First-principles data

ωB97M-V/SMD//B3LYP-D4 run on fifth intermediate in the aqueous cleavage of the Ge-N bond of GeF3-NHGe(OH)3 (a cluster model of the oxidised surface of a nitride of Ge) by H2O2 (keeping its O-O bond), 3 further explicit waters, etchant at 1 mol/L, associative path; at this point: adduct finished: Ge-N Wiberg bond order (bond to the leaving group) = 0.46, IAO atomic charge at the Ge centre = 1.79 e, charge of the departing N atom in the intrinsic atomic orbital basis = -0.89 e
ωB97M-V/SMD//B3LYP-D4 run on third transition state in the aqueous cleavage of the Ge-N bond of GeF3-NH2 (a cluster model of the oxidised surface of a nitride of Ge) by H3PO4, 3 further explicit waters, etchant at 1 mol/L, associative path; at this point: Ge-N breaks and 3 H transfers finished: Ge-N Wiberg bond order (bond to the leaving group) = 0.13, IAO atomic charge at the Ge centre = 1.84 e, charge of the departing N atom in the intrinsic atomic orbital basis = -0.83 e
ωB97M-V/SMD//B3LYP-D4 run on second intermediate in the aqueous cleavage of the Ge-N bond of GeF3-NHGe(OH)3 (a cluster model of the oxidised surface of a nitride of Ge) by H3PO4, 3 further explicit waters, etchant at 1 mol/L, associative path; at this point: adduct finished: Ge-N Wiberg bond order (bond to the leaving group) = 0.59, IAO atomic charge at the Ge centre = 1.87 e, charge of the departing N atom in the intrinsic atomic orbital basis = -0.89 e, bond order (Wiberg) of the new Ge–O linkage = 0.70
ωB97M-V/SMD//B3LYP-D4 run on second transition state in the aqueous cleavage of the Ge-N bond of GeF3-NHGe(OH)3 (a cluster model of the oxidised surface of a nitride of Ge) by HF with H3O⁺, 3 further explicit waters, etchant at 1 mol/L, its parts already together, associative path; at this point: 3 H transfers finished: Ge-N Wiberg bond order (bond to the leaving group) = 0.72, IAO atomic charge at the Ge centre = 1.85 e, charge of the departing N atom in the intrinsic atomic orbital basis = -1.04 e